DFT results

Task: estimate the revTPSS result for interstitial hydrogen in C2TaTi (space group No. 141).
Answer: H-induced change in net cell magnetic moment (one atom added) 0.00 μB

Task: estimate the revTPSS result for interstitial hydrogen in MoSiTc2 (space group No. 225).
Answer: H-induced change in net cell magnetic moment (one atom added) 0.00 μB

Task: estimate the DFT-r2SCAN result for interstitial H in Mg2SnSiN4 (space group I-42m).
Answer: H-induced change in net cell magnetic moment (one atom added) 0.00 μB

Q: What does DFT-r2SCAN give for interstitial hydrogen in BaPd (space group No. 194)?
A: The H-induced change in net cell magnetic moment (one atom added) is 1.12 μB.